The reaction Hf(NMe2)4 → HfC8H24N4(H)* (in which the surface's O-H bond parts, with what it took from the surface in brackets; Hf(NMe2)4 = tetrakis(dimethylamido)hafnium) at a full inhibitor layer of trimethoxy(phenyl)silane (bound by SiPh(OMe)3 + H* → SiC8H11O2* + CH4O; 2.5 per nm²), less one molecule per cell, on amorphous HfO$_2$ with 6.7 OH/nm² (in-plane cell area 1.19 nm², pressure of the gas 10 Pa) was studied in transition-state theory on r2SCAN+rVV10 (remark: not checked against measurements; one patch of a glass that a learned potential made; the reference layer relaxed to a lower form; with estimated vibrations), where its log10 of the prefactor of the reaction from the adsorbed state in s⁻¹ (250 °C) equals 9.9 and its log10 of the rate constant of the reaction from the adsorbed state in s⁻¹ (250 °C) equals 6.0.
Within r2SCAN+rVV10 on r2SCAN geometries, interstitially incorporated Sc in amorphous Al$_2$O$_3$ (for q = 0, averaged over cells with only the lowest-energy site of each counted) (remark: not checked against measurements; a learned potential made the glass; charge or spin leaves the guest in some cells; the glass settled further in some cells) is found to have a solution energy (against bulk Sc) of 0.61 eV and a solution energy (against a free Sc atom) of -3.59 eV.
Within r2SCAN ΔSCF, the metal atom (of those within 4 Å) whose 1s level changes most at an O vacancy (charge +2) in amorphous InGaZnO$_4$ quenched at 270 K/ps (remark: not checked against measurements; a learned potential made the glass; most sites include a lasting rearrangement of the glass) is found to have a scatter (1σ) of the core-level Ga 2p binding-energy shift (over 8 sites where that is Ga) of 0.33 eV and a scatter (1σ) of the core-level Zn 2p binding-energy shift (over 11 sites where that is Zn) of 0.34 eV.
the reaction MnBr(CO)(g) + e⁻ → Mn(CO)(g) + Br⁻(g) was studied in CCSD(T)//ωB97X-D3(BJ) (remark: not checked against measurements; spin-contaminated; a ligand is only loosely held, with no true bond), where its thermochemical threshold energy at 0 K equals -0.01 eV.